{"formula": "CuAl2-type Sn2Fe", "xc": "r2SCAN meta-GGA", "ΔH_f [eV atom⁻¹]": 0.12}
{"formula": "C22H14Br2F4N6O2Zn", "sg": "C2, no. 5", "xc": "r2SCAN+rVV10", "ΔH_f [eV atom⁻¹]": -0.29}
{"formula": "Ga2Zn2Au2Mg", "sg": "C2/m, no. 12", "xc": "r2SCAN meta-GGA", "ΔH_f [eV atom⁻¹]": -0.23}
{"formula": "Al2AuTi3", "sg": "P4/mmm, no. 123", "xc": "r2SCAN meta-GGA", "ΔH_f [eV atom⁻¹]": -0.45}
{"formula": "Ni4Co2Zr", "sg": "I4/mmm, no. 139", "xc": "r2SCAN meta-GGA", "ΔH_f [eV atom⁻¹]": -0.19}
{"formula": "FeCs2F5", "sg": "P4/mmm, no. 123", "xc": "r2SCAN+U", "ΔH_f [eV atom⁻¹]": -2.91}
{"formula": "VAuI6", "sg": "C2/m, no. 12", "xc": "r2SCAN+U+rVV10", "ΔH_f [eV atom⁻¹]": -0.26}
{"formula": "FeNbTa", "sg": "Ima2, no. 46", "xc": "r2SCAN meta-GGA", "ΔH_f [eV atom⁻¹]": 0.03}
{"formula": "CuMnS2", "sg": "Cm", "xc": "r2SCAN meta-GGA", "ΔH_f [eV atom⁻¹]": -0.62}
{"formula": "Sn5Mg4Ca", "sg": "P4/mmm, no. 123", "xc": "r2SCAN meta-GGA", "ΔH_f [eV atom⁻¹]": -0.17}
{"formula": "SmPm2K3Te6", "sg": "C2/m, no. 12", "xc": "r2SCAN+rVV10", "ΔH_f [eV atom⁻¹]": -1.67}
{"formula": "IrNbCa", "sg": "P4/nmm, no. 129", "xc": "r2SCAN meta-GGA", "ΔH_f [eV atom⁻¹]": -0.46}